Computed values

## polar o-HfO₂ (100) (bulk Pmn2_1, free-standing slab, 8 cation layers), orientation given for a 3.4 × 5.1 × 3.8 Å bulk cell, each surface carrying 2 adsorbed H₂O per 39 Å²
PBEsol on r²SCAN+rVV10 geometries results
remark: not checked against measurements; sensitive to the arrangement of H
magnitude of the difference between its faces' vacuum levels: 0.01 eV

## unsupported (201) nanosheet comprising 8 cationic layers of antipolar Pbca-Hf₀.₅Zr₀.₅O₂, 10.0 x 5.2 x 5.1 Å reference cell for hkl, interleaved Hf and Zr planes, top and bottom surfaces each with 3 H₂O adsorbed per 75 Å² cell
r²SCAN on r²SCAN+rVV10 geometries results
remark: not checked against measurements; sensitive to the arrangement of H
magnitude of the difference between its faces' vacuum levels: 0.35 eV